When the (100) surface of SrMg2Sn2 [P4/nmm] (7.1 Å film) is calculated with DFT-r2SCAN, the surface energy is 0.62 J/m^2.
When Sc3CoIn2(1 1 0) surface [P4/mmm, No. 123] (4.5 Å thick layer) is calculated with DFT-r2SCAN, the surface energy is 1.27 J/m^2.
We ran DFT-r2SCAN on In3GaP2Sb2(11-20) surface [R3m, No. 160] (6.5 Å thick layer) and found that its surface energy is 0.57 J/m^2.
When Mg4PdZn2(0001) surface [R-3m, No. 166] (21.6 Å thick layer) is calculated with HISS (remark: doubtful: it includes the strain energy of another functional's geometry), the surface energy is 0.74 J/m^2.
We ran r²SCAN-L on Mg2RuGa(10-10) surface [P63/mmc, No. 194] (11.2 Å thick layer) (remark: doubtful: it includes the strain energy of another functional's geometry) and found that its surface energy is 1.51 J/m^2.
We ran mBEEF on CsSbF4(1 0 0) surface [C2, No. 5] (11.3 Å thick layer) (remark: doubtful: it includes the strain energy of another functional's geometry) and found that its surface energy is 0.13 J/m^2.
We ran MACE-MPA-0 (machine-learned potential) on α-PbO2(0 1 0) surface [Pbcn, No. 60] (8.9 Å thick layer) and found that its surface energy is 0.82 J/m^2.
We ran SG4 on SrCuGe(1 0 0) surface [I41md, No. 109] (8.6 Å thick layer) (remark: doubtful: it includes the strain energy of another functional's geometry) and found that its surface energy is 1.00 J/m^2.
We ran DFT-HSE06 on the (100) surface of ZrMnPt2 [I-4m2] (5.9 Å film) (remark: doubtful: it includes the strain energy of another functional's geometry) and found that its surface energy is 2.21 J/m^2.
When HfPdAgAl(1 1 0) surface [F-43m, No. 216] (6.8 Å thick layer) is calculated with rev-vdW-DF2, the surface energy is 1.63 J/m^2.
We ran DFT-PBEsol on FePt2Zn(1 1 0) surface [P4/mmm, No. 123] (7.8 Å thick layer) and found that its surface energy is 2.21 J/m^2.
When the (11-20) surface of Hg3Zn2Te5 [R3m] (4.5 Å film) is calculated with HISS (remark: doubtful: it includes the strain energy of another functional's geometry), the surface energy is 0.15 J/m^2.
We ran TPSS on the (100) surface of KBiO2 [C2/c] (12.8 Å film) (remark: doubtful: it includes the strain energy of another functional's geometry) and found that its surface energy is 0.40 J/m^2.
We ran OFR2 on CoAl3(1 0 0) surface [P42/mnm, No. 136] (6.2 Å thick layer) (remark: doubtful: it includes the strain energy of another functional's geometry) and found that its surface energy is 2.00 J/m^2.
When AuCoS2(10-10) surface [R-3m, No. 166] (9.6 Å thick layer) is calculated with DFT-PBEsol, the surface energy is 1.10 J/m^2.
We ran DFT-r2SCAN on Na2Tl3Br5(1 1 0) surface [C2/m, No. 12] (8.4 Å thick layer) and found that its surface energy is 0.25 J/m^2.
We ran DFT-r2SCAN on UMn4P2(1 0 0) surface [P42/mnm, No. 136] (10.4 Å thick layer) (remark: doubtful: the cells may be in different spin or electronic states, so their differences needn't come from the stated change) and found that its surface energy is 2.52 J/m^2.
We ran PET-OMat-S (machine-learned potential) on tetragonal Rh2CoSb(1 0 0) surface (5.9 Å thick layer) and found that its surface energy is 1.56 J/m^2.
When TiRh2(0 1 0) surface [Pnma, No. 62] (8.2 Å thick layer) is calculated with DFT-PBEsol, the surface energy is 2.49 J/m^2.
When Nb3VGa2C2(11-20) surface [P3m1, No. 156] (6.1 Å thick layer) is calculated with DFT-r2SCAN, the surface energy is 2.51 J/m^2.
We ran vdW-DF-cx on Y2Ge5(1 0 0) surface [Pmmn, No. 59] (9.7 Å thick layer) (remark: doubtful: it includes the strain energy of another functional's geometry) and found that its surface energy is 1.23 J/m^2.
When β-Mg2Si(1 1 1) surface (11.0 Å thick layer) is calculated with SevenNet-l3i5 (machine-learned potential), the surface energy is 0.48 J/m^2.
We ran optB88-vdW on Ag7Al3(1 0 0) surface [P-1, No. 2] (7.8 Å thick layer) (remark: doubtful: it includes the strain energy of another functional's geometry) and found that its surface energy is 1.17 J/m^2.
We ran DFT-PBEsol on Th2Ge(1 0 1) surface [I4/mcm, No. 140] (6.9 Å thick layer) and found that its surface energy is 1.44 J/m^2.